## NbPdSi (P-62m, hexagonal), (10-10) surface, 9.2 Å slab
HSE06 results
remark: doubtful: it includes the strain energy of another functional's geometry
surface energy σ: 2.08 J/m^2

## Ga2PAs (P4/mmm, tetragonal)
PBEsol results
incompressibility: 90 GPa

## WTi5C4Si2 (P3m1, trigonal), neutral Ti vacancy (VTi) (site 3 of 5), 48 atoms/cell
GAM results
mean density of states in a window of roughly ±0.4 eV centred on EF: 0.312 states/eV per atom

## LaZrNbN3 (P21/m)
r²SCAN results
minimum nearest-neighbour distance: 2.146 angstrom

## CoPt4Ni3Si8 (Pm, monoclinic)
r²SCAN+rVV10 results
mean density of states in a window of roughly ±0.4 eV centred on EF: 0.243 states/eV per atom

## TbNi2P2 (I4/mmm, tetragonal), (100) surface, 7.7 Å slab
HSE06 results
net spin moment: 1.32 μ_B/atom

## YScN2 (I41/amd), (001) surface, 13.9 Å film
HSE06 results
surface energy σ: 1.12 J/m^2

## Ca2W2N5 (C2/m, monoclinic)
r²SCAN results
cell volume per atom: 14.5 Å³/atom

## SnTeS4 (Pmn21, orthorhombic), 2D slab, 1 ML
r²SCAN+D3(BJ) results
average distance from each atom to its closest neighbor: 2.594 angstrom
height difference Δz between the highest and lowest atoms: 3.044 angstrom
cell parameter a: 3.721 angstrom
lattice parameter b: 6.474 angstrom

## CsGaBiH (P3m1), neutral Ga vacancy, 36-atom cell
r²SCAN results
average displacement of first-nearest-neighbor atoms away from the defect site: -1.338 angstrom
greatest distance moved by any host atom: 1.895 angstrom

## CaPt2GeSi (P4/nmm, tetragonal), neutral Pt-on-Si antisite (PtSi), 30 atoms/cell
PBEsol results
mean density of states in a window of roughly ±0.4 eV centred on EF: 0.474 states/eV per atom

## MgTaRh2 (P4/mmm, tetragonal), (110) surface, 10.7 Å slab
HSEsol+SOC results
mean density of states in a window of roughly ±0.2 eV centred on EF: 0.477 states/eV per atom

## In2Ga2PAs3 (Pm, monoclinic), Sn atom occupying an As lattice site (SnAs) (site 6 of 6), substituted fraction x = 1/12
r²SCAN results
cell parameter a: 7.238 angstrom
lattice parameter b: 4.087 angstrom
unit-cell edge length c: 13.82 angstrom
average distance from the dopant site to its 4 nearest neighbors: 2.668 angstrom
relative variation of the volume per atom: 1.486 %

## LaAuAsH (P3m1, trigonal), (11-20) surface, 13.0 Å slab
HSE06 results
theoretical VBM–CBM gap: 0.42 eV

## Cs2RbNa15As6 (P31m, trigonal)
PET-OMAD-S+D3(BJ) (machine-learned potential) results
isotropic shear modulus μ (Hill approximation): 11.43 GPa
Hill-averaged Young's modulus: 28.49 GPa
maximum zone-centre phonon frequency ω_max of the modelled cell: 234.8 cm^-1
mixing enthalpy with respect to P3m1 RbNa5As2 and P3m1 CsNa5As2: 2.032 meV atom⁻¹
ν_VRH: 0.246
polycrystalline longitudinal sound velocity: 3.391 km s⁻¹

## Zr6AgIn (Pm-3, cubic), neutral In vacancy (VIn), 32 atoms/cell
HLE17 results
mean density of states in a window of roughly ±0.4 eV centred on EF: 1.217 states/eV per atom

## Sr3CaS4 (P4/mmm, tetragonal), (110) surface, 14.7 Å slab
vdW-DF2 results
IP: 4.96 eV

## BaPt2Zn4 (P42/mnm, tetragonal), (100) surface, 7.9 Å slab
LDA results
remark: doubtful: it includes the strain energy of another functional's geometry
surface energy σ: 1.69 J/m^2

## Bi2O2S (C2/c, monoclinic), Pb atom occupying a Bi lattice site (PbBi), substituted fraction x = 1/16
sX-LDA results
remark: doubtful
total spin moment per cell: 1 Bohr magnetons

## W2Co3Pt4 (C2/m, monoclinic)
vdW-DF2 results
net spin moment: 0.26 μ_B/atom

## TaMo3ReS10, sheet
HSE06 results
CBM depth below vacuum: 4.49 eV

## Ag2HgGeSSe3 (Cm)
HSE06 results
minimum nearest-neighbour distance: 2.236 angstrom

## Fe2AlSi (P4/mmm, tetragonal), (110) surface, 7.9 Å slab
LDA results
remark: doubtful: it includes the strain energy of another functional's geometry
surface energy σ: 2.87 J/m^2

## Pd6Ag5Bi (Cmmm)
r²SCAN results
cell volume per atom: 16.6 Å³/atom